Calculated properties

| Formula | Space group | System | Method | Remark | Result |
|---|---|---|---|---|---|
| Na$_2$ZnSiTe$_4$ | I$\bar{4}$ | - | PET-OMat-S (machine-learned potential) | - | mean atomic volume 34.1 A^3/atom |
| Hg$_3$SiS$_2$F$_6$ | P$\bar{3}$m1 | - | LDA | doubtful: it includes the strain energy of another functional's geometry | E$_{form}$ -1.95 eV per atom |
| lanthanum yttriate | Imma | biaxially strained by -1% in the (100) plane | WC | - | computed smallest valence-to-conduction band gap at the same k-point 3.826 eV |
| Ti2Rh2Co2ZnAl | P-4m2 | P-4m2 order with 33% unlike pairs | PBEsol | - | mean atomic volume 12.9 A^3/atom |
| Ag$_2$Al | Pmmn | biaxially strained by -1.5% in the (001) plane, cell otherwise fixed | r2SCAN | - | N(E) within ~0.2 eV of E$_F$ 0.292 states/eV per atom; energy relative to the unstrained structure 5.555 meV/atom; direction-averaged in-plane stress σ$_{ip}$ (positive for tension) -3.811 GPa |
| Mg$_3$Hg$_2$SeTe$_4$ | R3m | biaxially strained by -1% in the (0001) plane | PBEsol | - | m$_h$* (harmonic average over directions) 0.151 m_0; energy relative to the unstrained structure 1.491 meV/atom; direction-averaged in-plane stress σ$_{ip}$ (positive for tension) -0.733 GPa |
| NaWF$_6$ | Fm$\bar{3}$m | - | PET-OMat-S (machine-learned potential) | - | isotropic aggregate V$_P$ 3.159 km/s; transverse acoustic velocity v$_T$ in polycrystalline form 1.616 km/s; θ$_D$ from the mean sound velocity 200.9 K |
| Cs3RbCl4 | Im-3m | - | rev-vdW-DF2 | - | lowest zone-centre optic mode frequency (negative when imaginary) 32.83 cm-1 |